{"formula": "α-In2Se3-like monolayer In2S3", "case": "biaxial strain ε = +2%, uniform polarization switching, fixed cell", "xc": "DFT-LDA", "remark": "not checked against measurements", "switching barrier [meV per 5-atom cell]": 44.23}